Simulation summary

| formula | symmetry | case | theory | remark | result | experiment |
|---|---|---|---|---|---|---|
| ScZnInO4 | R3m, rhombohedral | - | r2SCAN | doubtful | harmonic mean of the directional hole effective masses 1.933 m0 | - |
| GaAl2N3 | Immm, orthorhombic | uniaxially strained by +0.8% along [100] | PBEsol+D3(BJ) | doubtful | harmonic mean of the directional hole effective masses 0.734 m0 | - |
| NaAuO | Cmme, orthorhombic | - | r2SCAN | doubtful | harmonic mean of the directional hole effective masses 1.492 m0 | - |
| GaAl4P5 | Imm2 | - | PBE+D2 | - | harmonic mean of the directional hole effective masses 0.322 m0 | - |
| Ga3AlO6 | Cm | +0.8% uniaxial strain along [010] | PBE | doubtful | harmonic mean of the directional hole effective masses 3.594 m0 | - |
| Al3PAsSb | Cm, monoclinic | - | MS2 | doubtful | harmonic mean of the directional hole effective masses 0.427 m0 | - |
| InYAl2N4 | Cm, monoclinic | - | PBEsol | - | harmonic mean of the directional hole effective masses 1.577 m0 | - |
| Rb2Ni3S4 | Fmmm, orthorhombic | uniaxially strained by -1.5% along [010] | LAK | doubtful | harmonic mean of the directional hole effective masses 1.852 m0 | - |
| GaAlNP | Pmc21 | - | PBE | - | harmonic mean of the directional hole effective masses 0.404 m0 | - |
| ordered InSe0.5S0.5 | P6_3mc, hexagonal | - | LDA | - | harmonic mean of the directional hole effective masses 0.138 m0 | - |
| indium disilicate | C2/m, monoclinic | ε = +2.4% along [100], all other strain components zero | PBEsol | doubtful | harmonic mean of the directional hole effective masses 2.432 m0 | - |
| AlBN2 | P-6m2 | at 2 GPa | MS2 | - | harmonic mean of the directional hole effective masses 1.797 m0 | - |
| ordered Mg0.5Cd0.25Zn0.25O | P4mm, tetragonal | - | LDA | - | harmonic mean of the directional hole effective masses 0.645 m0 | - |
| ordered Sn0.25Si0.75C | Amm2, orthorhombic | ε = +1.6% along [100], all other strain components zero | LDA | - | harmonic mean of the directional hole effective masses 0.456 m0 | - |
| ordered W0.5Mo0.5Se0.25Te1.75 | Pm, monoclinic | - | rev-vdW-DF2 | doubtful | harmonic mean of the directional hole effective masses 1.718 m0 | - |
| Ga5PAs4 | R3m | +1% biaxial strain in the (0001) plane | TPSS | - | harmonic mean of the directional hole effective masses 0.124 m0 | - |
| WMoS2Se2 | Pm | -1.5% biaxial strain in the (001) plane | vdW-DF-cx | - | harmonic mean of the directional hole effective masses 0.895 m0 | - |
| Mg2ZnO3 | C2/m, monoclinic | under biaxial strain of +1.5% in the (001) plane, other dimensions fixed | PBE | - | harmonic mean of the directional hole effective masses 1.957 m0; ΔE vs. the undeformed cell 4.780 meV atom⁻¹; average in-plane stress (σxx + σyy)/2 (tensile > 0) 5.409 GPa | - |
| ilmenite NaSbO3 | R-3 | - | PBEsol | doubtful | harmonic mean of the directional hole effective masses 4.422 m0 | - |
| ScInO3 | P6_3/mmc, hexagonal | - | r2SCAN | doubtful | harmonic mean of the directional hole effective masses 0.775 m0 | - |
| ordered YSc0.5In0.5N2 | Cmme, orthorhombic | - | PBE | - | harmonic mean of the directional hole effective masses 0.385 m0; energy per atom referenced to the I-4m2 atomic arrangement -1.893 meV atom⁻¹ | - |
| LiBiNF | R3m, rhombohedral | - | PBE+D3(BJ) | - | harmonic mean of the directional hole effective masses 1.363 m0 | - |
| ordered ScIn0.5Ga0.5Se3 | R3, rhombohedral | (0001) in-plane biaxial strain of +2% | PBE | doubtful: the gap is so narrow that the bands may be inverted | harmonic mean of the directional hole effective masses 0.606 m0 | - |
| ordered Ba0.5Sr0.5TiO3 | Pm, monoclinic | (001) in-plane biaxial strain of +2.4% | PBE | doubtful | harmonic mean of the directional hole effective masses 1.253 m0 | - |
| open-framework silicon (Si24) | - | uniaxially strained by -2.4% along [010] | SCC-DFTB (tight binding) | - | harmonic mean of the directional hole effective masses 0.384 m0; ΔE vs. the undeformed cell 7.282 meV atom⁻¹; uniaxial stress (+ tensile, − compressive) -4.417 GPa | unstrained Si (Fd-3m): hole mass = 0.56 m_e (averaged value) |
| Hf3ZrO8 | P1 | +2.25% shear strain between [010] and [001] | PBEsol | doubtful | harmonic mean of the directional hole effective masses 2.682 m0 | - |
| 10H-silicon carbide | P3m1, trigonal | ε = +3.6% along [1-100], all other strain components zero | PBE | - | harmonic mean of the directional hole effective masses 0.663 m0; ΔE vs. the undeformed cell 19.48 meV atom⁻¹; uniaxial stress (+ tensile, − compressive) 16.17 GPa | unstrained SiC (α, hexagonal, P63mc): hole mass = 1 m_e |
| K2NaAsCl6 | Fm-3m, cubic | at a pressure of 2 GPa | PBE | - | harmonic mean of the directional hole effective masses 2.157 m0 | - |
| ordered YGa0.5In0.5N2 | R3m, rhombohedral | lattice parameters set to Y2ScInN4 values | LAK | - | harmonic mean of the directional hole effective masses 0.676 m0 | - |
| Sr2BiNbO6 | I4/m, tetragonal | at a pressure of 7.5 GPa | PBEsol | - | harmonic mean of the directional hole effective masses 0.411 m0 | - |
| Cd2HgZn3S6 | P3m1, trigonal | - | PBE+D3(BJ) | - | harmonic mean of the directional hole effective masses 0.440 m0 | - |
| ordered InTe0.125S0.125Se0.75 | Cm, monoclinic | (100) in-plane biaxial strain of -0.8% | PBE+D3(BJ) | - | harmonic mean of the directional hole effective masses 0.147 m0; ΔE vs. the undeformed cell 0.888 meV atom⁻¹; average in-plane stress (σxx + σyy)/2 (tensile > 0) -0.602 GPa | - |